Calculated properties

| Formula | Symmetry | System | Method | Remark | Result |
|---|---|---|---|---|---|
| Al<sub>6</sub>CuPt<sub>2</sub>Ti<sub>3</sub> | Imm2 | (010)-plane biaxial strain: +3% | LDA | - | mean density of states in a window of roughly ±0.4 eV centred on E<sub>F</sub> 0.546 states/eV per atom; strain energy 17.95 meV atom⁻¹; average in-plane stress (tensile positive) 6.270 GPa |
| Zr3MoSe4Te4 | P3m1 | - | revPBE | - | mean density of states in a window of roughly ±0.4 eV centred on E<sub>F</sub> 0.467 states/eV per atom |
| Re<sub>2</sub>Pt<sub>2</sub>SeTe<sub>7</sub> | P3m1 | - | r2SCAN+rVV10 | - | mean density of states in a window of roughly ±0.4 eV centred on E<sub>F</sub> 0.555 states/eV per atom |
| Pt<sub>3</sub>TiS<sub>6</sub>Se<sub>2</sub> | P3m1 | - | PBEsol | doubtful | mean density of states in a window of roughly ±0.4 eV centred on E<sub>F</sub> 0.231 states/eV per atom |
| VNb<sub>3</sub>O<sub>8</sub> | Cmmm | +2.4% [001] uniaxial strain | PBEsol | - | mean density of states in a window of roughly ±0.4 eV centred on E<sub>F</sub> 0.504 states/eV per atom; spin polarization near E<sub>F</sub> 30.37 %; maximum local spin moment 1.920 Bohr magnetons; strain energy 4.283 meV atom⁻¹; applied uniaxial stress (σ > 0 for tension) 5.265 GPa |
| TiZr2TaSe8 | C2/m | +1.5% biaxial strain in the (100) plane | r2SCAN | doubtful: the average over energy may be far from the value at the Fermi level itself, and can even change the other way | mean density of states in a window of roughly ±0.4 eV centred on E<sub>F</sub> 0.309 states/eV per atom |
| ordered Zr<sub>0.25</sub>Hf<sub>0.75</sub>Si<sub>2</sub> | Cm | - | PBE | - | mean density of states in a window of roughly ±0.4 eV centred on E<sub>F</sub> 0.244 states/eV per atom |
| PbSi<sub>2</sub>C<sub>2</sub>Sn | P3m1 | -2.4% [0001] uniaxial strain | LDA | - | mean density of states in a window of roughly ±0.4 eV centred on E<sub>F</sub> 0.260 states/eV per atom |
| δ3-molybdenum mononitride | - | (0001)-plane biaxial strain: +2.25% | LDA | - | mean density of states in a window of roughly ±0.4 eV centred on E<sub>F</sub> 0.381 states/eV per atom; strain energy 19.16 meV atom⁻¹; average in-plane stress (tensile positive) 13.28 GPa |
| Mn<sub>2</sub>PBr | Cm | - | r2SCAN | - | mean density of states in a window of roughly ±0.4 eV centred on E<sub>F</sub> 0.201 states/eV per atom; maximum local spin moment 3.972 Bohr magnetons |
| ZnLiC<sub>12</sub> | P6/mmm | - | PBE | doubtful: it relaxed to a cell whose proportions differ from the given one's by over 8% | mean density of states in a window of roughly ±0.4 eV centred on E<sub>F</sub> 0.135 states/eV per atom |
| Ta<sub>2</sub>TiHfSi<sub>8</sub> | Pm | (001)-plane biaxial strain: -1.2% | PBEsol | - | mean density of states in a window of roughly ±0.4 eV centred on E<sub>F</sub> 0.407 states/eV per atom |
| Li3Ru3PdO8 | R-3m | on the lattice of Li3Fe3PdO8 | PBEsol | doubtful: two programs disagree under PBEsol | mean density of states in a window of roughly ±0.4 eV centred on E<sub>F</sub> 0.425 states/eV per atom |
| NbTaZrN<sub>3</sub> | C2/c | +1% [001] uniaxial strain | PBE | - | mean density of states in a window of roughly ±0.4 eV centred on E<sub>F</sub> 0.348 states/eV per atom; strain energy 1.122 meV atom⁻¹; applied uniaxial stress (σ > 0 for tension) 3.168 GPa |
| Rh5PtB6 | R32 | +1% biaxial strain in the (0001) plane | PBEsol | - | mean density of states in a window of roughly ±0.4 eV centred on E<sub>F</sub> 0.236 states/eV per atom; strain energy 1.816 meV atom⁻¹; average in-plane stress (tensile positive) 2.919 GPa |
| Nb<sub>3</sub>HfO<sub>8</sub> | C2/m | - | LDA+U | - | mean density of states in a window of roughly ±0.4 eV centred on E<sub>F</sub> 0.549 states/eV per atom |